Simulation summary

The neutral point defect V<sub>Pd</sub> in ZrPd<sub>3</sub> (Pm-3m) (32-atom cell, Pd-rich) was studied in PET-OMat-S (machine-learned potential), where its formation energy equals 2.4 eV.

Within DFT-PBEsol, the neutral point defect V<sub>Ni</sub> (next to 4 Co, 4 Fe and 4 Ni) in FeCo<sub>2</sub>PtNi<sub>4</sub> (Pmmm) (32-atom cell, from the pure elements) is found to have a formation energy of 2.2 eV.